With CAM-B3LYP, we obtain for Ca2SiSe4 [Cmmm] an average volume per atom of 27 Å³ per atom. With DFT-PBEsol, we obtain for Sr2Ca2Pt2Pd [R3m] an average volume per atom of 25 Å³ per atom. Calculations on Sc₃RhAu₂ intermetallic [P4/mmm, tetragonal] with r2SCAN+SOC yield an average volume per atom of 18 Å³ per atom. Calculations on V₅Al intermetallic [Cmmm, orthorhombic] with DFT-r2SCAN yield an average volume per atom of 14 Å³ per atom. Calculations on Ti₁₀ON [P1̄, triclinic] with DFT-PBEsol yield an average volume per atom of 15 Å³ per atom. Calculations on Ru₂CoNi₂Al₅ intermetallic [P4mm, tetragonal] with MACE-MPA-0 (machine-learned potential) yield an average volume per atom of 13 Å³ per atom. With DFT-PBEsol, we obtain for vanadium nitride (V₈N) [P4₂/mnm, tetragonal] an average volume per atom of 12 Å³ per atom. With SevenNet-l3i5 (machine-learned potential), we obtain for Nb2Te [C2/m] an average volume per atom of 21 Å³ per atom. Calculations on MnNi₄ intermetallic [C2/m, monoclinic] with MEAM (force field) yield an average volume per atom of 11 Å³ per atom. With DFT-r2SCAN, we obtain for SrPd₂In intermetallic [Pmmn, orthorhombic] an average volume per atom of 24 Å³ per atom. Calculations on Cs₂MoO₂S₂ [C2/c, monoclinic] with DFT (LDA) (remark: doubtful: it relaxed to a cell whose proportions differ from the given one's by over 8%) yield an average volume per atom of 25 Å³ per atom. With DFT (LDA), we obtain for MgCd₂ZnTe₂S₂ [Cmm2, orthorhombic] an average volume per atom of 27 Å³ per atom. Calculations on ordered Ge₀.₃₇₅Sn₀.₁₂₅Si₀.₅ [Cm, monoclinic] with DFT-PBEsol yield an average volume per atom of 22 Å³ per atom. With SOGGA, we obtain for Bi₆Sb₄SeS [C2/m, monoclinic] an average volume per atom of 29 Å³ per atom. With PET-OMat-S (machine-learned potential), we obtain for Ti₂Co₃Al₂ intermetallic [R3m, rhombohedral] an average volume per atom of 13 Å³ per atom. Calculations on AlTa₂W₅ intermetallic [Pm, monoclinic] with DFT-HSE06 yield an average volume per atom of 16 Å³ per atom. With DFT-PBEsol, we obtain for CaCu2Al2 [P4/nmm] an average volume per atom of 18 Å³ per atom. Calculations on MoPt₅ intermetallic [Cmmm, orthorhombic] with EAM (force field) yield an average volume per atom of 15 Å³ per atom. Calculations on TaTiNbMo5 [Fmm2] with DFT-r2SCAN yield an average volume per atom of 16 Å³ per atom. Calculations on beryllium mercury sulfide (BeHgS₂) [Pmn2₁, orthorhombic] with DFT-HSE06 yield an average volume per atom of 19 Å³ per atom. Calculations on francium tantalum chloride (Fr₂TaCl₆) [Fm3̄m, cubic] with DFT-PBEsol yield an average volume per atom of 31 Å³ per atom. With r2SCAN+D3(BJ), we obtain for Na₂TlPO₄ [I4̄2m, tetragonal] an average volume per atom of 14 Å³ per atom. With DFT-r2SCAN, we obtain for indium bismuth selenide (In₃BiSe) [P2₁/m, monoclinic] an average volume per atom of 31 Å³ per atom. Calculations on Te₄O₄SeS₃ [Cm, monoclinic] with r2SCAN+D3(BJ) yield an average volume per atom of 19 Å³ per atom.